DFT results

Na2TiV2Se6 [P-1] by r2SCAN => average Bader charge of Na 0.86 e, average Bader charge of Ti 1.74 e, average Bader charge of V 1.40 e, average Bader charge of Se -1.04 e
Rh4Sr3Si4 [I-43m] by r2SCAN => average Bader charge of Sr 1.36 e, average Bader charge of Rh -1.12 e, average Bader charge of Si 0.10 e